First-principles data

We ran r²SCAN-L on TiTaIn2 (space group P4/mmm, No. 123) and found that its theoretical band gap is 0.00 eV. When Ni3Fe (space group P4/mmm, No. 123) is calculated with r²SCAN, the density of states within about 0.4 eV of the Fermi level is 0.908 states/eV per atom, the spin polarisation near the Fermi level is -69.10 % and the largest spin moment on one atom is 2.969 μB. Measurements on Ni3Fe (Cu3Au type (L1_2), Pm-3m) find an ordered moment of 2.97 μB (for Fe, 298 K, neutron diffraction and magnetization). We ran PBEsol on Ga3NAs2 (space group Pmm2, No. 25) and found that its theoretical gap between filled and empty levels is 0.000 eV. When the neutral V_Al defect (next to 1 As and 3 Sb) in Ga3AlAs3Sb (space group R3m, No. 160) (48-atom cell, from the pure elements) is calculated with r²SCAN, the formation energy is 2.07 eV. When the Hf_Ca defect in CaGe2O5 (space group P-1, No. 2) (1 in 4) is calculated with SCAN+rVV10, the theoretical widest gap near the Fermi level is 2.136 eV and the theoretical gap between filled and empty levels is 2.136 eV. When the neutral V_Br defect in Fr4ClBr3 (space group Pm-3m, No. 221) (32-atom cell, from the pure elements) is calculated with HSE06 (remark: doubtful: it includes the strain energy of another functional's geometry), the formation energy is 4.10 eV. We ran PBEsol on Ta2NiAl3 (space group P63/mmc, No. 194) and found that its formation energy is -0.47 eV per atom. When a 2D sheet of TeSe2 (space group R-3m, No. 166) (1 layer) is calculated with rev-vdW-DF2, the theoretical band gap is 0.43 eV. When the (100) face of Au4Si (space group C2221, No. 20) (11.7 Å film) is calculated with r²SCAN, the work function is 4.87 eV. We ran r²SCAN on a (110)-oriented slab of TiNiCuAl (about 8 Å thick, with Ir for the outermost Al) and found that its density of states within about 0.2 eV of the Fermi level is 0.762 states/eV per atom. When LiCeCu2P2 (space group P-3m1, No. 164) is calculated with optPBE-vdW, the density of states within about 0.2 eV of the Fermi level is 1.005 states/eV per atom, the spin polarisation near the Fermi level is 84.65 % and the largest spin moment on one atom is 0.726 μB. We ran r²SCAN+SOC on BaIrRhB2 (space group I-4m2, No. 119) and found that its volume is 17.6 Å³ per atom. We ran r²SCAN on the Bi_Hf defect (3-fold site) in Sc2Hf3N4 (space group P-3m1, No. 164) (1 in 12) and found that its lattice constant a is 3.201 Å, its lattice constant c is 13.20 Å, its mean distance from the doped site to its 3 nearest neighbours is 2.839 Å and its change in volume per atom is 1.861 %. When the (101) surface of CuGa2Te4 (space group I-42m) (15.5 Å film) is calculated with r²SCAN, the mean distance to the nearest neighbour is 2.570 Å, the distance between the film's outermost nuclei is 14.67 Å and the shortest distance between two atoms is 2.494 Å. We ran rev-vdW-DF2 on SnGeIn4Te8 (space group P2/m, No. 10) and found that its formation energy is -0.23 eV per atom. When the neutral V_Cu defect in NbPtCu (space group P-6m2, No. 187) (36-atom cell, from the pure elements) is calculated with optPBE-vdW (remark: doubtful: it includes the strain energy of another functional's geometry), the formation energy is 0.97 eV. We ran r²SCAN+rVV10 on Ir4YBiO12 (space group C2/m, No. 12) (remark: doubtful: it includes the strain energy of another functional's geometry) and found that its energy of mixing from Ir2BiO6 and Ir2YO6 in the P-31m structure is 1.083 meV/atom. When Ga substituting for Al in L12 TiAl3 (space group Pm-3m) (1 in 48) is calculated with PET-OMAD-S (machine-learned potential), the substitution energy is -0.05 eV. We ran PBEsol on V2Co (space group I4/mcm, No. 140) and found that its density of states within about 0.4 eV of the Fermi level is 1.183 states/eV per atom. When the neutral As_i defect in In7As5Sb2 (space group Immm, No. 71) (28-atom cell) is calculated with HSE06, the density of states within about 0.4 eV of the Fermi level is 0.289 states/eV per atom. When the Co_Ni defect in Ni6CuIn5 (space group P-6m2, No. 187) (1 in 18) is calculated with r²SCAN, the substitution energy is 0.86 eV. When the neutral Cr_Zn defect (3-fold site) in CrZnSF5 (space group P1, No. 1) (32-atom cell) is calculated with HISS, the theoretical widest gap near the Fermi level is 2.519 eV, the theoretical gap between filled and empty levels is 2.519 eV, the net spin moment of the cell is 14 μB and the largest spin moment on one atom is 2.732 μB. When the Sc_Hf defect in HfNiAl5 (space group P4/mmm, No. 123) (1 in 4) is calculated with LDA (remark: doubtful: it includes the strain energy of another functional's geometry), the substitution energy is -0.51 eV. When the neutral Hg_Te defect (next to 1 Hg and 3 Mg) in HgMgTe2 (space group R3m, No. 160) (28-atom cell, from the pure elements) is calculated with PET-OMat-S (machine-learned potential), the formation energy is 1.93 eV. We ran GAM on the (110) surface of NbNi2Sn (space group Fm-3m) (6.5 Å film) and found that its density of states within about 0.2 eV of the Fermi level is 0.988 states/eV per atom. When the (100) face of ZrAsS (space group Immm, No. 71) (5.4 Å film) is calculated with MS0 (remark: doubtful), the density of states within about 0.2 eV of the Fermi level is 0.351 states/eV per atom. We ran r²SCAN+D3(BJ) on HfZrTaTe4Se2 (space group Cm, No. 8) and found that its density is 7.415 g/cm³, its mean distance to the nearest neighbour is 2.721 Å, its lattice constant a is 14.66 Å, its lattice constant b is 3.803 Å, its lattice constant c is 9.570 Å and its β of the conventional cell is 110.1 °. When a (100)-oriented slab of TiSiSb (about 9 Å thick (on the ordered crystal's own axes), with Zr for the outermost Ti) is calculated with PBEsol, the mean distance to the nearest neighbour is 2.657 Å, the height between the outermost atoms is 7.424 Å and the distance from a replaced site to the nearest atom of the rest of the film is 2.682 Å. We ran HSE06 on Zn substituting for Cu (site 1 of 3) in Cu5In (space group Cmmm) (1 in 30) and found that its substitution energy is -0.02 eV. We ran HSE06 on a (100)-oriented slab of In2Te (about 9 Å thick, with Au for the outermost In) and found that its theoretical band gap is 0.00 eV. We ran LDA on a neutral Ru vacancy (site 4 of 4) in Ru6CoCuAl8 (space group P4/mmm) (32-atom cell) (remark: doubtful) and found that its density of states within about 0.4 eV of the Fermi level is 0.567 states/eV per atom. When a neutral Fr interstitial in FrAgS (space group Cmcm) (24-atom cell) is calculated with HSE06, the theoretical widest gap near the Fermi level is 2.455 eV and the theoretical gap between filled and empty levels is 0.000 eV.